First-principles data

crystal  system  method  remark  C$_Q$(⁶⁷Zn) [MHz]  site spin magnetisation (Voronoi-cell integration) [electrons]
zinc oxide  Ag-vacancy pair ($\mathrm{Ag_{Zn}}$–$\mathrm{V_{O}}$), charge 0, spin 1/2, about Cs symmetry, nucleus: Zn with 3 O at 1.93 to 1.94 Å, 2.79 Å from the atom with the most spin  r2SCAN on HSE06 geometries  this charge is never the stable one  38.3  0.110